Calculated properties

crystal & system & method & result \\
\hline
uncharged aqueous species [Ta(C2H3O2)2(OH)3] & distorted pentagonal bipyramidal, singlet, ligand bound by 4 carboxyl O; ligand, in any protonation state: acetate & ωB97M-V/SMD//B3LYP-D4 with no outer waters & smallest Ta–O_carboxyl WBI 0.36; maximum bond order (Wiberg) between Ta and a coordinated carboxyl O 0.43; lowest Ta–OH WBI 0.92; greatest Wiberg bond index from Ta to a hydroxido ligand 0.94 \\
aqueous [Ta(C10H12N2O8)(OH)(H2O)] & square antiprismatic, singlet, ligand bound by 2 amine N and 4 carboxyl O; ligand, in any protonation state: ethylenediaminetetraacetate & ωB97M-V/SMD//B3LYP-D4 with no outer waters & smallest Ta–O_carboxyl WBI 0.57; maximum bond order (Wiberg) between Ta and a coordinated carboxyl O 0.62; lowest Wiberg bond order from Ta to the ligand's amine N 0.34; highest Wiberg bond order from Ta to the ligand's amine N 0.39; Ta–OH Wiberg bond index 0.89; Wiberg index of the tantalum–water bond 0.32 \\